Relaxed structures from a DFT study of As on In's site at the P core of the 30° Shockley partial in InP (F-43m)

They can include metastable forms and reference structures, such as a clean host or a free molecule. Learned potentials proposed many of the starting structures, and made any amorphous part.

The defect in the dipole's cell (AsIn287P288, charge -1, net moment 1 μB), relaxed in r2SCAN:
576
Lattice="22.3452 -20.4671 0.9988 21.172 20.4671 -0.9253 0 0 16.707" pbc="T T T"
P 13.009 9.784 -0.412
In 27.55 7.227 -0.255
In 15.437 10.627 -0.279
In 29.915 10.649 -0.337
P 17.891 6.38 -0.235
P 25.145 6.378 -0.195
In 20.309 7.223 -0.195
P 20.29 9.781 -0.205
P 27.518 9.785 -0.25
In 22.703 10.631 -0.197
P 15.472 13.19 -0.248
P 22.713 13.189 -0.15
In 17.896 14.04 -0.166
In 25.122 14.046 -0.182
P 17.971 16.598 -0.067
P 25.126 16.6 -0.067
In 20.395 17.47 -0.039
In 13.444 -2.959 0.187
In 27.997 -2.979 0.227
In 11.124 -6.454 0.391
P 11.019 -3.881 0.419
P 32.979 -3.742 0.366
In 32.953 -6.323 0.48
P 8.732 -7.275 0.651
In 6.327 -2.951 0.855
In 35.42 -2.93 0.853
P 6.365 -0.401 1.018
P 42.961 -0.439 1.122
In 4.032 0.481 1.058
In 40.567 0.422 1.178
P 35.621 -0.398 1.285
P 4.396 3.016 1.268
In 6.857 3.828 1.328
P 6.922 6.389 1.426
In 35.926 3.886 1.516
P 35.972 6.437 1.548
In 9.366 7.196 1.605
P 11.874 2.919 1.719
P 33.521 3.127 1.689
In 31.15 7.295 1.704
P 31.133 9.842 1.734
In 11.799 10.668 1.658
In 14.286 3.815 1.829
P 14.24 6.377 1.755
P 28.765 6.392 1.828
In 16.664 7.221 1.843
P 16.655 9.782 1.821
In 26.311 10.623 1.849
P 19.172 2.97 1.939
In 28.826 3.831 1.887
P 21.521 6.372 1.9
In 23.932 7.219 1.894
P 23.903 9.776 1.889
In 19.075 10.629 1.882
P 19.096 13.188 1.926
P 26.297 13.178 1.898
In 21.512 14.043 1.947
P 9.879 -0.604 2.045
P 31.266 -0.453 1.976
P 26.427 2.972 1.953
In 21.585 3.815 1.96
In 23.962 17.476 2.043
P 16.903 -0.429 2.129
P 24.175 -0.441 2.095
In 12.223 0.4 2.135
In 19.309 0.416 2.1
In 26.574 0.417 2.064
P 21.556 16.601 2.055
P 21.925 -3.837 2.237
In 17.037 -2.981 2.239
P 19.53 -17.484 2.299
In 21.936 -16.618 2.256
P 22.009 -14.06 2.332
In 24.425 -13.209 2.341
P 19.585 -7.238 2.329
In 21.995 -6.391 2.32
P 14.621 -3.832 2.303
P 29.236 -3.839 2.348
In 24.338 -2.992 2.254
In 33.51 0.661 2.333
In 17.203 -13.192 2.389
P 17.205 -10.639 2.405
P 24.449 -10.65 2.363
In 19.612 -9.792 2.36
In 26.871 -9.807 2.411
P 26.861 -7.248 2.373
In 14.734 -6.385 2.398
In 31.656 -2.951 2.391
In 12.362 -9.766 2.523
P 12.318 -7.201 2.522
In 29.283 -6.396 2.452
P 31.731 -10.691 2.554
P 34.167 -7.221 2.597
In 9.912 -3.087 2.611
In 7.521 -6.436 2.751
In 36.602 -6.402 2.829
P 7.521 -3.892 2.868
P 36.663 -3.842 2.924
In 39.111 -3.011 3.029
In 7.738 0.45 3.026
P 2.942 -0.432 3.16
In 0.561 0.439 3.194
P 39.373 -0.462 3.251
In 36.981 0.369 3.354
P 8.1 2.964 3.429
P 37.099 2.953 3.566
In 34.772 7.284 3.643
In 10.578 3.719 3.747
P 10.58 6.308 3.725
In 32.381 3.989 3.805
P 32.346 6.518 3.794
In 12.998 7.207 3.826
P 13.007 9.784 3.768
In 29.925 10.655 3.84
P 17.886 6.371 3.945
In 27.555 7.234 3.919
P 27.524 9.789 3.927
In 15.433 10.633 3.9
P 15.459 13.197 3.931
P 15.521 2.965 3.955
P 30.036 2.97 3.961
In 17.945 3.812 4.015
In 25.213 3.82 4.033
P 25.15 6.377 3.978
In 20.304 7.218 3.984
P 20.286 9.777 3.972
In 22.7 10.629 3.982
P 22.711 13.188 4.029
In 17.885 14.039 4.018
In 25.119 14.048 4.003
In 30.124 0.39 4.102
P 22.81 2.968 4.054
P 17.943 16.597 4.129
P 25.16 16.608 4.106
P 27.734 -0.45 4.188
P 20.568 -0.438 4.173
In 15.67 0.417 4.213
In 22.963 0.415 4.17
In 20.362 17.465 4.155
P 23.121 -17.469 4.349
P 18.29 -3.839 4.316
In 20.697 -2.99 4.308
P 13.244 -0.439 4.347
In 18.317 -16.631 4.395
In 25.541 -16.602 4.36
P 25.627 -14.046 4.44
In 20.8 -13.21 4.425
P 20.818 -10.651 4.445
In 23.231 -9.8 4.446
P 23.212 -7.243 4.415
In 18.369 -6.391 4.412
In 25.631 -6.402 4.449
P 25.567 -3.846 4.36
In 13.481 -2.988 4.433
In 27.985 -2.993 4.409
P 18.393 -14.069 4.463
In 28.057 -13.208 4.505
P 28.094 -10.644 4.514
In 15.998 -9.794 4.497
P 15.965 -7.243 4.466
P 32.994 -3.73 4.541
P 13.592 -10.637 4.576
In 30.524 -9.799 4.623
P 30.537 -7.223 4.561
In 11.127 -6.392 4.657
In 32.957 -6.314 4.655
P 11.087 -3.821 4.723
P 8.735 -7.262 4.816
In 6.397 -3.006 4.992
In 35.462 -2.971 5.026
P 6.635 -0.446 5.148
In 33.595 0.653 5.131
In 4.226 0.441 5.215
P 42.872 -0.443 5.329
In 40.485 0.428 5.391
P 4.424 2.996 5.438
P 35.841 -0.472 5.489
In 6.865 3.837 5.507
P 6.926 6.396 5.601
In 35.952 3.892 5.668
P 35.979 6.439 5.715
In 9.366 7.206 5.784
In 11.798 10.673 5.836
P 11.833 2.883 5.919
P 33.564 3.103 5.862
P 14.228 6.355 5.937
In 31.14 7.295 5.904
P 31.132 9.836 5.917
In 14.269 3.786 6.021
In 28.813 3.83 6.029
P 28.757 6.389 6.002
In 16.655 7.211 6.021
P 16.65 9.774 5.996
In 26.313 10.621 6.026
P 19.191 2.975 6.114
P 26.417 2.97 6.126
In 21.601 3.82 6.136
P 21.528 6.376 6.076
In 23.939 7.22 6.068
P 23.905 9.776 6.066
In 19.072 10.623 6.059
P 19.097 13.182 6.101
P 26.304 13.175 6.077
In 21.511 14.042 6.125
P 31.469 -0.381 6.179
In 19.372 0.424 6.247
P 21.57 16.6 6.224
In 23.978 17.477 6.212
P 16.985 -0.441 6.251
P 24.149 -0.446 6.28
In 26.538 0.415 6.261
In 21.915 -16.612 6.441
P 21.923 -3.839 6.408
In 17.113 -2.993 6.415
In 24.334 -2.996 6.429
P 19.506 -17.48 6.48
P 21.999 -14.054 6.514
In 24.414 -13.195 6.526
P 24.446 -10.637 6.543
In 19.613 -9.793 6.535
P 19.584 -7.239 6.503
In 21.994 -6.393 6.496
P 14.73 -3.87 6.476
P 29.26 -3.814 6.522
In 12.1 0.39 6.531
In 17.209 -13.193 6.561
P 17.207 -10.641 6.578
In 26.871 -9.795 6.593
P 26.867 -7.234 6.552
In 14.769 -6.421 6.568
In 29.293 -6.378 6.628
In 31.683 -2.906 6.566
P 31.731 -10.684 6.732
In 12.386 -9.849 6.684
P 12.381 -7.31 6.666
P 34.165 -7.218 6.774
In 7.536 -6.453 6.932
In 9.922 -3.103 6.911
In 36.6 -6.404 7.02
P 7.526 -3.909 7.056
P 36.651 -3.846 7.135
In 39.091 -2.995 7.226
P 2.977 -0.428 7.269
In 0.59 0.439 7.323
In 7.669 0.447 7.324
P 39.307 -0.442 7.481
In 36.916 0.454 7.612
P 8.087 2.97 7.608
P 9.933 -0.634 7.746
P 37.094 3.011 7.76
In 34.77 7.251 7.825
P 10.576 6.319 7.902
P 13.009 9.788 7.944
In 10.569 3.735 7.951
In 32.362 3.899 7.954
P 32.353 6.451 7.963
In 12.998 7.212 8.006
In 29.918 10.645 8.021
P 15.557 2.971 8.128
P 29.996 2.999 8.129
P 17.897 6.386 8.12
In 27.552 7.221 8.101
P 20.29 9.783 8.15
P 27.521 9.777 8.105
In 15.438 10.629 8.079
P 15.473 13.192 8.109
In 30.175 0.451 8.209
P 22.815 2.97 8.237
In 17.967 3.832 8.187
In 25.22 3.821 8.215
P 25.146 6.376 8.159
In 20.314 7.227 8.159
In 22.703 10.63 8.159
P 22.71 13.187 8.206
In 17.897 14.041 8.194
In 25.118 14.039 8.179
P 27.781 -0.435 8.337
P 17.975 16.599 8.296
P 25.149 16.593 8.283
In 20.402 17.468 8.336
P 13.533 -0.495 8.437
P 20.558 -0.433 8.364
In 15.866 0.433 8.354
In 22.954 0.417 8.36
P 23.127 -17.47 8.516
In 25.55 -16.607 8.525
P 18.325 -3.842 8.508
P 25.571 -3.836 8.537
In 20.72 -2.985 8.492
In 18.325 -16.616 8.586
P 18.39 -14.056 8.647
P 25.628 -14.05 8.609
In 20.797 -13.201 8.609
P 20.816 -10.643 8.626
In 23.23 -9.793 8.629
P 23.212 -7.236 8.595
In 18.377 -6.396 8.594
In 25.632 -6.393 8.627
In 13.57 -3.052 8.59
In 27.993 -2.98 8.579
In 28.058 -13.213 8.684
P 28.092 -10.648 8.692
In 15.997 -9.81 8.677
P 15.98 -7.26 8.651
P 30.531 -7.225 8.739
P 32.977 -3.74 8.721
P 13.596 -10.67 8.766
In 30.52 -9.799 8.8
In 11.198 -6.583 8.801
In 32.952 -6.32 8.834
P 11.254 -4.073 8.787
P 8.752 -7.283 8.993
In 6.373 -3.006 9.168
In 35.418 -2.928 9.208
P 6.41 -0.444 9.333
In 4.076 0.47 9.407
P 42.954 -0.44 9.497
In 40.562 0.425 9.543
P 35.619 -0.395 9.641
P 4.409 3.009 9.618
In 6.867 3.829 9.692
P 6.924 6.39 9.784
In 35.925 3.884 9.875
P 35.97 6.433 9.911
P 10.011 -0.685 9.993
P 33.52 3.126 10.045
In 9.365 7.206 9.966
In 11.799 10.672 10.014
P 11.894 2.905 10.067
P 14.247 6.377 10.109
In 31.146 7.286 10.059
P 31.137 9.829 10.091
In 14.302 3.813 10.189
In 28.825 3.826 10.242
P 28.762 6.386 10.184
In 16.67 7.225 10.2
In 23.94 7.229 10.248
P 16.661 9.786 10.176
P 23.913 9.785 10.243
In 19.082 10.634 10.238
In 26.322 10.634 10.201
P 26.325 13.189 10.247
P 31.262 -0.453 10.331
P 19.189 2.979 10.296
P 26.426 2.971 10.309
In 21.598 3.826 10.315
P 21.53 6.382 10.255
P 19.106 13.194 10.283
In 21.523 14.05 10.307
In 26.575 0.416 10.42
P 21.604 16.607 10.417
In 24.028 17.47 10.414
P 16.989 -0.433 10.484
P 24.175 -0.439 10.455
In 12.281 0.381 10.462
In 19.371 0.429 10.455
In 21.931 -16.616 10.618
P 21.928 -3.833 10.599
In 17.137 -2.985 10.598
In 24.341 -2.99 10.612
P 19.525 -17.481 10.657
P 22.003 -14.057 10.69
In 17.199 -13.192 10.747
In 24.42 -13.206 10.703
P 24.444 -10.647 10.72
In 19.609 -9.79 10.717
P 19.584 -7.235 10.691
P 26.855 -7.244 10.73
In 14.776 -6.423 10.747
In 21.994 -6.388 10.678
P 14.771 -3.878 10.67
P 29.23 -3.837 10.702
In 31.651 -2.951 10.744
In 33.506 0.66 10.69
P 17.202 -10.639 10.767
In 26.866 -9.803 10.771
In 29.279 -6.395 10.807
In 10.07 -3.169 10.835
P 31.73 -10.683 10.908
In 12.396 -9.868 10.882
P 12.405 -7.341 10.882
P 34.167 -7.218 10.951
In 7.556 -6.422 11.099
In 36.602 -6.4 11.184
P 7.62 -3.876 11.182
In 7.901 0.408 11.237
P 36.662 -3.84 11.279
In 39.109 -3.01 11.386
P 2.988 -0.436 11.514
In 0.597 0.435 11.549
P 39.366 -0.461 11.61
In 36.976 0.372 11.713
P 8.153 2.928 11.751
P 37.097 2.956 11.928
In 34.776 7.272 12.019
In 10.616 3.722 12.113
P 10.59 6.311 12.068
P 13.012 9.787 12.12
In 32.379 3.988 12.161
P 32.346 6.516 12.151
In 13.005 7.21 12.181
In 29.934 10.678 12.191
P 15.531 2.96 12.308
P 30.035 2.969 12.318
P 17.894 6.377 12.299
P 25.155 6.385 12.334
In 20.311 7.227 12.338
In 27.559 7.245 12.275
P 20.299 9.787 12.327
P 27.534 9.801 12.28
In 15.436 10.636 12.254
In 22.714 10.643 12.336
P 15.463 13.2 12.284
P 22.815 2.974 12.412
In 17.947 3.817 12.368
In 25.216 3.827 12.389
P 22.74 13.204 12.383
In 17.889 14.042 12.372
In 25.153 14.069 12.351
P 27.731 -0.45 12.546
P 20.578 -0.432 12.549
In 15.693 0.404 12.531
In 22.971 0.421 12.534
In 30.121 0.389 12.459
P 17.955 16.599 12.479
P 25.277 16.629 12.473
In 20.378 17.464 12.502
P 13.308 -0.477 12.624
P 23.134 -17.472 12.701
In 25.557 -16.614 12.715
P 18.314 -3.835 12.709
P 25.563 -3.844 12.721
In 13.471 -3.043 12.698
In 20.713 -2.985 12.682
In 18.314 -16.628 12.754
P 18.388 -14.065 12.823
P 25.632 -14.054 12.793
In 20.795 -13.206 12.783
P 20.813 -10.647 12.805
In 23.226 -9.796 12.804
P 15.972 -7.242 12.849
P 23.208 -7.239 12.775
In 18.372 -6.387 12.78
In 25.627 -6.399 12.807
In 27.982 -2.993 12.766
In 28.061 -13.214 12.865
P 28.094 -10.649 12.869
In 15.999 -9.791 12.865
P 30.535 -7.223 12.915
In 11.188 -6.362 12.911
P 32.991 -3.73 12.894
P 13.601 -10.654 12.971
In 30.523 -9.798 12.978
In 32.955 -6.314 13.009
P 11.129 -3.859 12.989
P 8.782 -7.241 13.159
In 6.55 -2.984 13.344
In 35.457 -2.971 13.378
P 6.785 -0.425 13.448
In 4.329 0.422 13.543
In 33.591 0.654 13.488
P 42.884 -0.443 13.673
In 40.495 0.428 13.74
P 35.835 -0.473 13.845
P 4.455 2.982 13.785
In 6.902 3.797 13.842
P 6.942 6.367 13.945
In 35.951 3.895 14.032
P 35.979 6.443 14.093
In 9.375 7.198 14.133
P 11.827 2.826 14.248
P 33.564 3.105 14.218
In 11.799 10.671 14.187
P 14.229 6.34 14.285
In 31.142 7.306 14.256
P 16.654 9.774 14.348
P 31.133 9.848 14.27
In 14.239 3.756 14.367
In 28.814 3.835 14.384
P 21.534 6.384 14.43
P 28.759 6.396 14.356
In 16.649 7.208 14.372
In 23.946 7.236 14.421
P 23.924 9.796 14.419
In 19.075 10.625 14.411
In 26.334 10.657 14.376
P 26.352 13.223 14.428
P 31.468 -0.382 14.534
P 19.187 2.978 14.47
P 26.418 2.973 14.482
In 21.598 3.825 14.491
P 19.106 13.186 14.453
In 21.521 14.048 14.473
In 24.008 17.484 14.543
P 16.954 -0.431 14.619
P 24.147 -0.443 14.646
In 19.345 0.425 14.611
In 26.537 0.418 14.62
P 21.594 16.606 14.567
In 11.82 0.216 14.684
P 19.513 -17.48 14.832
In 21.923 -16.615 14.791
P 14.676 -3.838 14.834
P 21.921 -3.836 14.785
In 17.07 -2.983 14.777
In 24.333 -2.993 14.794
P 22.002 -14.057 14.865
In 17.207 -13.186 14.923
In 24.417 -13.197 14.875
P 17.204 -10.634 14.949
P 24.448 -10.639 14.894
In 19.611 -9.788 14.897
In 26.872 -9.797 14.946
P 19.581 -7.234 14.873
P 26.869 -7.236 14.906
In 14.749 -6.384 14.933
In 21.991 -6.39 14.859
P 29.26 -3.815 14.877
In 31.682 -2.907 14.921
P 12.352 -7.253 15.015
In 29.293 -6.379 14.983
P 31.733 -10.69 15.083
In 12.376 -9.798 15.051
P 34.165 -7.22 15.126
In 7.601 -6.404 15.274
In 36.6 -6.404 15.372
As 9.81 -2.796 15.421
P 7.631 -3.822 15.516
P 36.651 -3.847 15.484
In 39.09 -2.996 15.57
P 3.015 -0.421 15.589
In 0.617 0.436 15.656
In 7.697 0.42 15.721
P 39.309 -0.444 15.826
In 36.919 0.451 15.963
P 8.096 2.953 15.966
P 37.099 3.006 16.114
In 34.761 7.288 16.189
In 10.581 3.714 16.267
In 32.364 3.907 16.308
P 10.579 6.306 16.25
P 32.354 6.461 16.316
In 12.997 7.206 16.348
P 9.847 -0.671 16.52
P 15.535 2.965 16.479
P 29.998 3.003 16.482
In 17.946 3.823 16.538
In 30.177 0.455 16.563
P 22.809 2.969 16.591
In 25.215 3.821 16.568
P 13.37 -0.427 16.726
P 20.531 -0.432 16.729
P 27.784 -0.434 16.691
In 15.745 0.415 16.693
In 22.933 0.414 16.719
P 23.14 -17.473 16.864
In 18.33 -16.619 16.937
In 25.564 -16.612 16.865
P 23.218 -7.239 16.949
P 18.279 -3.83 16.878
P 25.577 -3.837 16.893
In 20.686 -2.984 16.856
P 18.396 -14.059 17
P 25.636 -14.054 16.954
In 20.802 -13.204 16.96
In 28.069 -13.225 17.022
P 28.096 -10.658 17.039
P 20.822 -10.646 16.979
In 15.986 -9.787 17.039
In 23.234 -9.796 16.98
P 15.953 -7.233 17.02
In 18.358 -6.384 16.956
In 25.635 -6.394 16.981
P 13.577 -10.623 17.138
P 30.533 -7.229 17.091
In 30.523 -9.805 17.151
